compound	space group	system	method	remark	result
RhVS4	Pca21	-	r²SCAN+rVV10	-	maximum local moment m_max 1.31 μ_B; spontaneous magnetization 0.00 T; magnitude of the spin polarisation P at the Fermi energy 0.00 %; FM stabilisation energy against the most favourable competing order -11 meV per magnetic atom
Ti2CrMn	Fm-3m	-	r2SCAN	-	atomic volume 14.1 Å³ per atom
Y3ScO6	R3	-	HSE06	-	computed E_g (direct) 6.26 eV
Y3HfPt4PbBi3	P-43m	start: r²SCAN	G0W0's levels and their symmetry (from r²SCAN, with HSE06's spin-orbit coupling)	-	class margin from G₀W₀ quasiparticle energies 0.71 eV; E_inv (G0W0, negative for inverted bands) -0.71 eV
Cu5O4F	Pma2	-	r2SCAN	-	E_form -0.85 eV per atom
Cr8GaGe3C4	P-6m2	-	r2SCAN	-	E_form -0.06 eV per atom
NaHgP	P63/mmc	-	r2SCAN	-	ΔE (half-Heusler) 51 meV per atom
RuSiO5	C2/c	-	r²SCAN+rVV10	the magnetic order is undecided	net magnetization 0.00 μB per atom
SnVO3F	Pmn21	-	r²SCAN+rVV10	-	E_form -2.45 eV per atom
CoBTe3	C2/m	-	r²SCAN+rVV10	-	maximum local moment m_max 0.75 μ_B; spontaneous magnetization 0.06 T; magnitude of the spin polarisation P at the Fermi energy 39 %; FM stabilisation energy against the most favourable competing order 7 meV per magnetic atom
cubic perovskite SrCrO3	-	-	r2SCAN	-	t_max (frontier d bands) 0.239 eV; spread in frontier d-orbital energies ε_d 0.00 eV; energy width W of the d bands nearest the Fermi level 2.35 eV; dimension of the network formed by the dominant hoppings t_ij 3
AgAuCF6	P-1	-	r²SCAN+rVV10	-	atomic volume 13.6 Å³ per atom
SrSc2IrO6	P21/c	without spin polarization	r2SCAN	-	density ρ 6.26 g/cm³; cohesive energy per atom 6.18 eV per atom; electronic density of states at the Fermi level N(E_F) 0.156 per eV per atom
In2Te5(I)	Cc	-	r²SCAN+rVV10	-	density ρ 5.87 g/cm³; E_compound − E_competing phases -6 meV per atom; cohesive energy per atom 2.85 eV per atom
NbVAs2	P21/m	-	r2SCAN	-	bulk modulus B_0 122 GPa
YMoSe3	P-1	-	r²SCAN+rVV10	-	E_form -1.34 eV per atom